Q: What does r²SCAN+rVV10 give for β-trimagnesium diantimonide?
A: The main component V_zz of the EFG tensor at Mg is -0.70 ×10²¹ V/m², the EFG asymmetry (Mg) is 0.97, the magnitude of C_Q(Mg) is 3.36 MHz and the highest nuclear quadrupole resonance frequency of magnesium is 0.892 MHz.

Task: estimate the r²SCAN+rVV10 result for monoclinic Ba6Ge2Br3Cl (space group C2/m, monoclinic).
Answer: main component V_zz of the EFG tensor at Ge 1.62 ×10²¹ V/m², EFG asymmetry (Ge) 0.21, magnitude of C_Q(Ge) 7.67 MHz, highest nuclear quadrupole resonance frequency of germanium 1.27 MHz, main component V_zz of the EFG tensor at Cl -2.26 ×10²¹ V/m² and EFG asymmetry (Cl) 0.33

Task: estimate the r2SCAN result for orthorhombic Rh2FeSi (space group Cmcm, orthorhombic).
Answer: main component V_zz of the EFG tensor at Rh -1.81 ×10²¹ V/m², EFG asymmetry (Rh) 0.97, main component V_zz of the EFG tensor at Fe 4.01 ×10²¹ V/m², EFG asymmetry (Fe) 0.55, main component V_zz of the EFG tensor at Si -3.99 ×10²¹ V/m² and EFG asymmetry (Si) 0.84

Q: What does r2SCAN give for antiperovskite Mn3InN?
A: The main component V_zz of the EFG tensor at Mn is -6.16 ×10²¹ V/m², the EFG asymmetry (Mn) is 0.14, the magnitude of C_Q(Mn) is 49.2 MHz, the highest nuclear quadrupole resonance frequency of manganese is 14.7 MHz, the main component V_zz of the EFG tensor at In is 2.37 ×10²¹ V/m² and the EFG asymmetry (In) is 0.00.

Task: estimate the r²SCAN+U result for LuNi2O4 (space group Fd-3m).
Answer: main component V_zz of the EFG tensor at Lu 0.00 ×10²¹ V/m², main component V_zz of the EFG tensor at Ni -0.77 ×10²¹ V/m², EFG asymmetry (Ni) 0.00, magnitude of C_Q(Ni) 3.03 MHz, highest nuclear quadrupole resonance frequency of nickel 1.51 MHz and main component V_zz of the EFG tensor at O -5.24 ×10²¹ V/m²

Task: estimate the r2SCAN result for tetragonal Sr2Au4In3Sn (space group P-4m2, tetragonal).
Answer: main component V_zz of the EFG tensor at Sr 1.14 ×10²¹ V/m², EFG asymmetry (Sr) 0.52, magnitude of C_Q(Sr) 8.44 MHz, highest nuclear quadrupole resonance frequency of strontium 1.38 MHz, main component V_zz of the EFG tensor at Sn -8.95 ×10²¹ V/m² and EFG asymmetry (Sn) 0.00

Task: estimate the r²SCAN+rVV10 result for monoclinic Y6Sb2Te3S (space group C2/m, monoclinic).
Answer: main component V_zz of the EFG tensor at Sb 2.11 ×10²¹ V/m², EFG asymmetry (Sb) 0.80, magnitude of C_Q(Sb) 27.7 MHz, highest nuclear quadrupole resonance frequency of antimony 7.57 MHz, main component V_zz of the EFG tensor at S -1.79 ×10²¹ V/m² and EFG asymmetry (S) 0.52

Task: estimate the r2SCAN result for hexagonal Y3NiIn5 (space group P-62m, hexagonal).
Answer: main component V_zz of the EFG tensor at Y -3.10 ×10²¹ V/m², EFG asymmetry (Y) 0.27, main component V_zz of the EFG tensor at Ni 2.56 ×10²¹ V/m², EFG asymmetry (Ni) 0.00, magnitude of C_Q(Ni) 10.0 MHz and highest nuclear quadrupole resonance frequency of nickel 5.01 MHz

Q: What does r2SCAN give for monoclinic Ca2Zn3In (space group Cm, monoclinic)?
A: The main component V_zz of the EFG tensor at In is 7.30 ×10²¹ V/m², the EFG asymmetry (In) is 0.19, the magnitude of C_Q(In) is 136 MHz and the highest nuclear quadrupole resonance frequency of indium is 22.6 MHz.

Task: estimate the r2SCAN result for cubic Cs4RbCd3F12 (space group Im-3m, cubic).
Answer: main component V_zz of the EFG tensor at Cs 3.34 ×10²¹ V/m², EFG asymmetry (Cs) 0.00, magnitude of C_Q(Cs) 0.277 MHz, highest nuclear quadrupole resonance frequency of cesium 0.059 MHz, main component V_zz of the EFG tensor at Rb 0.00 ×10²¹ V/m² and main component V_zz of the EFG tensor at Cd -9.63 ×10²¹ V/m²

Q: What does r2SCAN give for rhombohedral Ca3Zn8Ga (space group R3m, rhombohedral)?
A: The main component V_zz of the EFG tensor at Ga is -1.62 ×10²¹ V/m², the EFG asymmetry (Ga) is 0.00, the magnitude of C_Q(Ga) is 6.71 MHz and the highest nuclear quadrupole resonance frequency of gallium is 3.35 MHz.

Q: What does r²SCAN+U give for triclinic MgNiCo2O6 (space group P-1, triclinic)?
A: The main component V_zz of the EFG tensor at Mg is 1.38 ×10²¹ V/m², the EFG asymmetry (Mg) is 0.64, the magnitude of C_Q(Mg) is 6.66 MHz, the highest nuclear quadrupole resonance frequency of magnesium is 1.87 MHz, the main component V_zz of the EFG tensor at Ni is -2.04 ×10²¹ V/m² and the EFG asymmetry (Ni) is 0.61.